Calculated properties

Within r2SCAN+SOC, tetragonal ZnRu2V in No. 123 (at 8 gigapascals) is found to have a density of electronic states g(E) within roughly 0.2 eV on either side of the Fermi level of 0.615 states/eV per atom and a mean Fermi velocity ⟨v_F⟩ of 3.736 10⁵ m/s.

Hg2SiSe2S2 in P1 was studied in DFT-HSE06, where its theoretical bandgap energy equals 1.88 eV.

Within PET-OMat-S (machine-learned potential), hexagonal Li3As in No. 194 is found to have a ΔH_f of -0.72 eV atom⁻¹. In experiments on it, the formation enthalpy is -340 kJ/mol, or -0.881 eV/atom.

Within DFT-HSE06, rhombohedral PbGeSi3 in No. 160 (cell parameters taken from SnGeSi3) is found to have a theoretical bandgap energy of 0.00 eV.

Within DFT-HSE06, hexagonal BiAlCu in No. 186 is found to have a density of electronic states g(E) within roughly 0.2 eV on either side of the Fermi level of 0.314 states/eV per atom.

orthorhombic Al3GaP3As in No. 25 was studied in r2SCAN0, where its theoretical E_g^dir equals 3.104 eV.

Within revTPSS, tetragonal CdCs2O2 in No. 139 (remark: doubtful: it includes the strain energy of another functional's geometry) is found to have a ΔH_f of -1.02 eV atom⁻¹.

tetragonal AlZnPdRh in No. 99 (at 6 gigapascals) was studied in DFT-r2SCAN, where its average volume per atom equals 13.2 Å³ per atom.